First-principles data

r2SCAN-D4/SMD//B3LYP-D4 with no outer waters gives the aqueous conversion of [VO(C6H5O2)(OH)2] (tetrahedral, singlet, ligand bound by 1 phenolic O, protonated at phenolic O) to [VO(C6H5O2)(OH)2(H2O)] (trigonal bipyramidal, singlet, ligand bound by 1 phenolic O, protonated at phenolic O) (balanced by liquid water; ligand, in any protonation state: catecholate) (remark: not checked against measurements) a standard Gibbs energy change at 25 °C of 4.8 kJ/mol.
ωB97M-V/SMD//B3LYP-D4 with no outer waters predicts that the aqueous conversion of [Ga(C3H3O4)(H2O)5]²⁺ (octahedral, singlet, ligand bound by 1 carboxyl O, protonated at carboxyl O) to [Ga(C3H3O4)(H2O)4]²⁺ (octahedral, singlet, ligand bound by 2 carboxyl O, protonated at carboxyl O) (balanced by liquid water; ligand, in any protonation state: malonate) (remark: not checked against measurements) has a standard Gibbs energy change at 25 °C of 4.7 kJ/mol.
PBE0-D3(BJ)/SMD//B3LYP-D4 with no outer waters predicts that the aqueous conversion of [CdCl(OH)(H2O)3] (distorted trigonal bipyramidal, singlet) to [CdCl(OH)(H2O)2] (tetrahedral, singlet) (balanced by liquid water) (remark: not checked against measurements) has a standard Gibbs energy change at 25 °C of -6.1 kJ/mol.
r2SCAN-D4/SMD//B3LYP-D4 with no outer waters predicts that the aqueous conversion of [Mn(C2H2N3)(H2O)5]⁺ (octahedral, sextet, ligand bound by 1 ring N) to [Mn(C2H2N3)(H2O)4]⁺ (trigonal bipyramidal, sextet, ligand bound by 1 ring N) (balanced by liquid water; ligand, in any protonation state: 1,2,4-triazole) (remark: not checked against measurements) has a standard Gibbs energy change at 25 °C of 12.1 kJ/mol.
PBE0-D3(BJ)/SMD//B3LYP-D4 with no outer waters gives the aqueous conversion of [Ti(C3H4O3)(OH)2(H2O)2] (distorted octahedral, singlet, ligand bound by 1 alcohol O and 1 carboxyl O) to [Ti(C3H4O3)(OH)2(H2O)] (trigonal bipyramidal, singlet, ligand bound by 1 alcohol O and 1 carboxyl O) (balanced by liquid water; ligand, in any protonation state: L-lactate) (remark: not checked against measurements) a standard Gibbs energy change at 25 °C of 1.9 kJ/mol.
PBE0-D3(BJ)/SMD//B3LYP-D4 with no outer waters gives the aqueous conversion of [Sb(H2SiO4)(OH)2(H2O)]⁻ (seesaw, singlet, ligand bound by 1 O, protonated at O ×2) to [Sb(H2SiO4)(OH)2]⁻ (trigonal pyramidal, singlet, ligand bound by 1 O, protonated at O ×2) (balanced by liquid water; ligand, in any protonation state: silicate) (remark: not checked against measurements) a standard Gibbs energy change at 25 °C of 1.6 kJ/mol.
LC-ωPBE-D3(BJ)/SMD//B3LYP-D4 with no outer waters gives the aqueous conversion of [Cr(OH)4(H2O)2]⁻ (octahedral, quartet) to [Cr(OH)4(H2O)]⁻ (square pyramidal, quartet) (balanced by liquid water) (remark: not checked against measurements) a standard Gibbs energy change at 25 °C of 16.3 kJ/mol.
ωB97M-V/SMD//B3LYP-D4 with no outer waters gives the aqueous conversion of [Cd(C2H4O7P2)(H2O)4]²⁻ (distorted octahedral, singlet, ligand bound by 2 phosphoryl O, protonated at alcohol O) to [Cd(C2H4O7P2)(H2O)3]²⁻ (trigonal bipyramidal, singlet, ligand bound by 2 phosphoryl O, protonated at alcohol O) (balanced by liquid water; ligand, in any protonation state: 1-hydroxyethane-1,1-diphosphonate) (remark: not checked against measurements) a standard Gibbs energy change at 25 °C of 2.3 kJ/mol.
r2SCAN-D4/SMD//B3LYP-D4 with no outer waters predicts that the aqueous conversion of [HfCl(OH)(H2O)6]²⁺ (dodecahedral, singlet) to [HfCl(OH)(H2O)4]²⁺ (octahedral, singlet) (balanced by liquid water) (remark: not checked against measurements) has a standard Gibbs energy change at 25 °C of 10.8 kJ/mol.
LC-ωPBE-D3(BJ)/SMD//B3LYP-D4 with no outer waters gives the aqueous conversion of [Ni(C3H2O4)2(H2O)2]²⁻ (octahedral, triplet, ligand bound by 4 carboxyl O) to [Ni(C3H2O4)2]²⁻ (square planar, singlet, ligand bound by 4 carboxyl O) (balanced by liquid water; ligand, in any protonation state: malonate) (remark: not checked against measurements) a standard Gibbs energy change at 25 °C of 38.9 kJ/mol.
PBE0-D3(BJ)/SMD//B3LYP-D4 with no outer waters predicts that the aqueous conversion of [CrF2(H2O)3] (square pyramidal, quintet) to [CrF2(H2O)2] (square planar, quintet) (balanced by liquid water) (remark: not checked against measurements) has a standard Gibbs energy change at 25 °C of -5.4 kJ/mol.
PBE0-D3(BJ)/SMD//B3LYP-D4 with no outer waters gives the aqueous conversion of [Ru(C5H8NO4)(OH)(H2O)3]⁺ (octahedral, doublet, ligand bound by 1 amine N and 1 carboxyl O, protonated at carboxyl O) to [Ru(C5H8NO4)(OH)(H2O)2]⁺ (octahedral, doublet, ligand bound by 1 amine N and 2 carboxyl O, protonated at carboxyl O) (balanced by liquid water; ligand, in any protonation state: L-glutamate) (remark: not checked against measurements) a standard Gibbs energy change at 25 °C of 5.3 kJ/mol.
LC-ωPBE-D3(BJ)/SMD//B3LYP-D4 with no outer waters predicts that the aqueous conversion of [WO2(H2PO4)(OH)(H2O)2] (distorted octahedral, singlet, ligand bound by 1 phosphoryl O, protonated at phosphoryl O ×2) to [WO2(H3PO4)(OH)2(H2O)] (octahedral, singlet, ligand bound by 1 phosphoryl O, protonated at phosphoryl O ×3) (balanced by liquid water; ligand, in any protonation state: phosphate) (remark: not checked against measurements) has a standard Gibbs energy change at 25 °C of 7.5 kJ/mol.
ωB97M-V/SMD//B3LYP-D4 with no outer waters predicts that the aqueous conversion of [RuO2F3(H2O)]⁻ (distorted octahedral, triplet) to [RuO2F3]⁻ (trigonal bipyramidal, singlet) (balanced by liquid water) (remark: not checked against measurements) has a standard Gibbs energy change at 25 °C of 6.6 kJ/mol.
PBE0-D3(BJ)/SMD//B3LYP-D4 with no outer waters predicts that the aqueous conversion of [TeO(OH)2(H2O)] (seesaw, singlet) to [TeO(OH)2] (trigonal pyramidal, singlet) (balanced by liquid water) (remark: not checked against measurements) has a standard Gibbs energy change at 25 °C of -7.2 kJ/mol.
PBE0-D3(BJ)/SMD//B3LYP-D4 with no outer waters gives the aqueous conversion of [Sr(C2H4O7P2)(H2O)5]²⁻ (distorted square antiprismatic, singlet, ligand bound by 1 alcohol OH and 2 phosphoryl O, protonated at coordinated alcohol O) to [Sr(C2H4O7P2)(H2O)3]²⁻ (octahedral, singlet, ligand bound by 3 phosphoryl O, protonated at alcohol O) (balanced by liquid water; ligand, in any protonation state: 1-hydroxyethane-1,1-diphosphonate) (remark: not checked against measurements) a standard Gibbs energy change at 25 °C of 4.4 kJ/mol.